When YZr2CN2 [P4/nmm] is calculated with r2SCAN meta-GGA, the bulk modulus K is 213 GPa.